DFT results

One impact of a neutral 15 eV Ar atom on (100)-oriented Si slab with a 2×1 reconstruction and every dimer atom singly terminated by H (incident along the normal, aimed at a point 0.1 Å from the middle of the widest gap between the top atoms, on a line that passes 1.91 Å from Si 1.2 Å below the top and 0.15 Å from Si 2.5 Å below the top, slab at 0 K) was studied in r²SCAN molecular dynamics (remark: not checked against measurements; one trajectory, not a mean), where its final count N_broken of broken slab bonds equals 0.00.